First-principles data

## Br2Cl5Pb2Rb3 [I4/mmm]
HSE06 hybrid DFT results
theoretical band gap: 3.05 eV

## Ag3Ga3Sn [P63/mmc]
r2SCAN meta-GGA results
theoretical band gap: 0.00 eV

## As2Mn2Sr [I4/mmm]
HSE06 hybrid DFT results
theoretical band gap: 1.04 eV

## Sr4RhBr5 [C2/m]
HSE06 hybrid DFT results
theoretical band gap: 1.36 eV